compound, case, method, remark, barrier for holes between the metal Fermi level and the oxide valence band edge [eV]
amorphous HfO2 layer between TaN(001) electrodes, IF2, DFT-r2SCAN, one small model of the interface; the same calculation in HSE06 failed its lab check on electron barriers, 3.67